Simulation summary

At the GGA-PBEsol level, P substituting for S (next to 4 Cd) in Cd3Hg2ZnS6 (space group P3m1) (1 in 18) (remark: doubtful) shows a calculated widest DOS gap near the Fermi level E_F of 0.379 eV. According to MS-B86bl, Si at the Ga position (Si_Ga) (site 3 of 4) in ordered In₀.₃₇₅Ga₀.₆₂₅P (space group Fmm2) (20% Si) has a calculated widest DOS gap near the Fermi level E_F of 1.283 eV and a calculated highest occupied to lowest unoccupied eigenvalue gap of 0.000 eV. According to HSE06, ordered Hg₀.₅Zn₀.₅S₀.₅Se₀.₅ (space group Pm) has a calculated widest DOS gap near the Fermi level E_F of 0.975 eV and a calculated highest occupied to lowest unoccupied eigenvalue gap of 0.975 eV. According to rVV10, Pt2SSe2Te (space group P21) has a calculated widest DOS gap near the Fermi level E_F of 0.922 eV and a calculated highest occupied to lowest unoccupied eigenvalue gap of 0.922 eV.